Computed values

MACE-MPA-0 (machine-learned potential) gives a (11-20)-oriented trigonal ZrTiVN<sub>3</sub> surface in P3m1 (4.6 Å film) a surface energy γ of 2.2 J m⁻².

SevenNet-l3i5 (machine-learned potential) gives a (100)-oriented tetragonal VTaO<sub>4</sub> surface in I-4m2 (5.8 Å film) a surface energy γ of 0.9 J m⁻².

r²SCAN gives the (110) surface of NbZrCN in P4/mmm (6.7 Å film) (remark: doubtful: it includes the strain energy of another functional's geometry) a surface energy γ of 1.5 J m⁻².

revPBE+D3(BJ) predicts that a (11-20)-oriented rhombohedral InAlO<sub>3</sub> surface in R3c (5.1 Å film) (remark: doubtful: it includes the strain energy of another functional's geometry) has a surface energy γ of 1.6 J m⁻².

MACE-MPA-0 (machine-learned potential) predicts that the (100) facet of orthorhombic CoAl (cobalt aluminide) in Pmmn (5.4 Å film) has a surface energy γ of 1.8 J m⁻².

MACE-MPA-0 (machine-learned potential) predicts that the (010) surface of ZrO2 in Pnma (4.0 Å film) has a surface energy γ of 0.6 J m⁻². Experimentally, ZrO2 (monoclinic, P21/c) has a mean surface energy of 2.9 J/m² (surface enthalpy, hydrated surface, averaged over facets, calorimetry on nanoparticles).

MACE-MPA-0 (machine-learned potential) predicts that a (010)-oriented monoclinic ordered Ga<sub>0.5</sub>Al<sub>0.5</sub>P<sub>0.75</sub>As<sub>0.25</sub> surface in Cm (5.9 Å film) has a surface energy γ of 0.7 J m⁻².

PET-OMat-S (machine-learned potential) predicts that the (110) surface of ZnTe in F-43m (6.6 Å film) has a surface energy γ of 0.3 J m⁻². Experimentally, the (110) surface of ZnTe (F-43m) has a surface energy of 0.56 J/m² ((110) face, fracture energy, fracture experiments).

GGA-PBE predicts that the (001) surface of ε-Ti2N in P42/mnm (6.0 Å film) (remark: doubtful: it includes the strain energy of another functional's geometry) has a surface energy γ of 2.7 J m⁻².

SevenNet-0 (machine-learned potential) predicts that a (11-20)-oriented rhombohedral TiMoC<sub>2</sub> surface in R-3m (6.1 Å film) has a surface energy γ of 2.7 J m⁻².

GGA-PBEsol gives a (001)-oriented C49 titanium disilicide surface in Cmcm (5.3 Å film) a surface energy γ of 2.0 J m⁻².

RPBE gives a (11-20)-oriented rhombohedral Ti<sub>2</sub>CO surface in R-3m (6.0 Å film) (remark: doubtful: it includes the strain energy of another functional's geometry) a surface energy γ of 2.6 J m⁻².

PBE+D3(BJ) predicts that a (0001)-oriented beta-silicon nitride surface (7.3 Å film) (remark: doubtful: it includes the strain energy of another functional's geometry) has a surface energy γ of 3.0 J m⁻². In experiments on Si3N4 (phase not stated), the mean surface energy is 1.8 J/m² (clean powder surface).

optB88-vdW gives a (001)-oriented alpha-iron surface (9.8 Å film) (remark: doubtful: it includes the strain energy of another functional's geometry) a surface energy γ of 2.8 J m⁻². Experiment gives Fe (Im-3m) a mean surface energy of 2.1 J/m² (generally measured just below the melting point).

r²SCAN predicts that a (11-20)-oriented rhombohedral NaCrSe<sub>2</sub> surface in R-3m (7.6 Å film) (remark: doubtful: it includes the strain energy of another functional's geometry) has a surface energy γ of 0.7 J m⁻².

GGA-PBEsol predicts that the (010) surface of NbWGe2Si2 in Cm (9.8 Å film) has a surface energy γ of 2.5 J m⁻².

WC gives the (11-20) surface of Cd2SeTe in P3m1 (6.8 Å film) (remark: doubtful: it includes the strain energy of another functional's geometry) a surface energy γ of 0.3 J m⁻².

r²SCAN predicts that a (010)-oriented orthorhombic PdNiSi<sub>2</sub> surface in Pmc2<sub>1</sub> (17.5 Å film) (remark: doubtful: it includes the strain energy of another functional's geometry) has a surface energy γ of 1.8 J m⁻².

GGA-PBE predicts that a (010)-oriented monoclinic CoPdSi<sub>2</sub> surface in P2<sub>1</sub>/m (9.9 Å film) has a surface energy γ of 1.7 J m⁻².

SevenNet-0 (machine-learned potential) gives a (010)-oriented orthorhombic ordered Cd<sub>0.5</sub>Zn<sub>0.5</sub>O surface in Pmc2<sub>1</sub> (6.0 Å film) a surface energy γ of 0.6 J m⁻².

PET-OMAD-S (machine-learned potential) gives a (10-10)-oriented NiAs-type titanium(II) sulfide surface (11.1 Å film) a surface energy γ of 1.1 J m⁻².

r²SCAN gives the (110) facet of cubic NdB<sub>6</sub> (neodymium hexaboride) in Pm-3m (8.7 Å film) (remark: doubtful: it includes the strain energy of another functional's geometry) a surface energy γ of 3.0 J m⁻².

PET-MAD-S 1.6 (machine-learned potential) predicts that the (110) facet of cubic KI (potassium iodide) in Pm-3m (9.2 Å film) has a surface energy γ of 0.2 J m⁻². In experiments on KI (Fm-3m), the surface energy is 0.139 J/m² ((001) face, extrapolated to 0 K, cleavage or contact angle).

LDA gives the (001) facet of tetragonal Fe<sub>2</sub>As (diiron arsenide) in P4/nmm (5.8 Å film) (remark: doubtful: it includes the strain energy of another functional's geometry) a surface energy γ of 1.5 J m⁻².

GGA-PBE gives the (001) facet of cubic InAs (indium(III) arsenide) in Pa-3 (7.4 Å film) (remark: doubtful: it includes the strain energy of another functional's geometry) a surface energy γ of 0.2 J m⁻². In the lab, InAs (F-43m) shows a surface energy of 0.43 J/m² (single crystal, (110) face, indentation).

GGA-PBEsol gives the (11-20) facet of trigonal CdGeN<sub>2</sub> (cadmium germanium nitride) in P3m1 (9.9 Å film) a surface energy γ of 0.6 J m⁻².

r²SCAN gives the (001) surface of Cu2S in P43212 (5.2 Å film) a surface energy γ of 0.5 J m⁻².

PET-OMAD-S (machine-learned potential) predicts that the (10-10) surface of wurtzite AlN in P63mc (13.5 Å film) has a surface energy γ of 2.2 J m⁻².

GGA-PBEsol gives a (100)-oriented orthorhombic ordered HgS<sub>0.4</sub>Se<sub>0.4</sub>Te<sub>0.2</sub> surface in Imm2 (8.7 Å film) a surface energy γ of 0.2 J m⁻².

LAK predicts that a (110)-oriented zinc-blende gallium(III) arsenide surface (6.0 Å film) (remark: doubtful: it includes the strain energy of another functional's geometry) has a surface energy γ of 0.7 J m⁻². Experimentally, the (110) surface of GaAs (F-43m) has a surface energy of 0.87 J/m² ((110) face, fracture energy, fracture experiments).

GGA-PBE predicts that the (001) facet of maslovite (PtBiTe) (6.8 Å film) has a surface energy γ of 0.4 J m⁻².

GGA-PBEsol predicts that the (001) facet of orthorhombic PtGe<sub>2</sub> (platinum digermanide) in Pnnm (4.4 Å film) has a surface energy γ of 1.2 J m⁻².